disilicon dinitride oxide (Si2ON2) (Cmc2_1), lithium incorporated on the silicon sublattice / DD-RSH-CAM (remark: the host's gap may be too wide) / transition level above valence band (+3/+1) 1.65 eV / transition level below conduction band (+3/+1) 6.48 eV / transition level above valence band (+1/0) 2.10 eV / transition level below conduction band (+1/0) 6.03 eV
diamond cubic Si (Fd-3m), Au on Si's site next to interstitial O, in its lowest form at each charge / DD-r²SCAN / transition level above valence band (+1/0) 0.27 eV / pressure coefficient of the transition level's height above the valence band (+1/0) 1 meV/GPa / pressure coefficient of the transition level's depth below the conduction band (+1/0) -18 meV/GPa
monoclinic HfO2 (P21/c), N on O's site next to N on O's site, on the O site with 3 Hf neighbours at a mean 2.08 Å and the O site with 3 Hf neighbours at a mean 2.08 Å, net spin 2 μB at charge +2 and 1 μB at charge +1 / HISS (remark: the spin is unsure; this method missed its lab check) / transition level above valence band (+2/+1) 3.09 eV / transition level below conduction band (+2/+1) 3.48 eV
beta-trisilicon tetranitride, pair made of a hydrogen interstitial and a silicon-site vacancy, overall spin moment 1 μB when the defect charge is -2, 0 μB when it is -3 / DD-r²SCAN (remark: one charge is never the lowest (negative U)) / transition level above valence band (-2/-3) 2.93 eV / transition level below conduction band (-2/-3) 4.03 eV
alpha-quartz silicon(IV) oxide (P3_221), pair made of phosphorus incorporated on the silicon sublattice and boron incorporated on the silicon sublattice, total spin moment of 1 μB in the -1 charge state and 0 μB in the -2 charge state, with a metastable structure in the -2 charge state / HISS (remark: one charge is never the lowest (negative U); the pair isn't bound at some charges; this method missed its lab check) / transition level above valence band (-1/-2) 7.20 eV / transition level below conduction band (-1/-2) 1.78 eV
rutile GeO2 (P42/mnm), interstitial K / HSE06 + a hydrogenic model with r²SCAN's band mass (remark: a lower state may be missing; the host's gap may be too narrow; this method missed its lab check) / transition level above valence band (+1/0) 3.75 eV / transition level below conduction band (+1/0) 0.02 eV
4H-carborundum, pair made of a hydrogen interstitial and a carbon interstitial, overall spin moment 0 μB when the defect charge is +1, 1 μB when it is 0 / DD-r²SCAN / transition level above valence band (+1/0) 1.41 eV / transition level below conduction band (+1/0) 2.10 eV
ordered Mg0.75Cd0.25Te (P-43m), tin incorporated on the tellurium sublattice, ordered alloy / G0W0 from r²SCAN + r²SCAN+rVV10 relaxation energies (remark: spin-orbit coupling matters here, and is left out; a charge may not be stable; the host's gap may be too narrow; not converged with the cell's size; not checked against measurements) / transition level above valence band (-1/-2) 2.85 eV